Computed values

Crystal & Space group & Theory & Result \\
\hline
C₂₂H₂₅NO₅S & P1, no. 1 & r2SCAN & r2SCAN band gap before spin-orbit correction 3.83 eV \\
Y-Ru-Al compound Y₃RuAl₃ & C2/m, no. 12 & r2SCAN & plasma frequency 2.69 eV; rms band velocity at the Fermi level 3.13 ×10⁵ m/s; electrical resistivity times electron MFP 24.3 ×10⁻¹⁶ Ω m²; smallest principal plasma frequency 1.62 eV; max. plasma freq. 3.94 eV; resistivity scaling figure of merit ρλ for the best axis 12.4 ×10⁻¹⁶ Ω m² \\
Nb-Mo-Al compound Nb₁₂MoAl₃ & Pmmm, no. 47 & r2SCAN & imaginary part of the dielectric constant due to interband transitions at 0.5 eV 137; imaginary part of the dielectric constant due to interband transitions at 0.75 eV 81; imaginary part of the dielectric constant due to interband transitions at 1 eV 64; imaginary part of the dielectric constant due to interband transitions at 1.25 eV 49; imaginary part of the dielectric constant due to interband transitions at 1.5 eV 40; imaginary part of the dielectric constant due to interband transitions at 2 eV 29 \\
Cs₂CuPdO₄ (cesium copper palladium oxide) & Amm2, no. 38 & r2SCAN+U & mean atoms-in-molecules (AIM) basin volume for Cs 37.0 Å^3; mean atoms-in-molecules (AIM) basin volume for Cu 12.6 Å^3; mean atoms-in-molecules (AIM) basin volume for Pd 21.0 Å^3; mean atoms-in-molecules (AIM) basin volume for O 16.0 Å^3 \\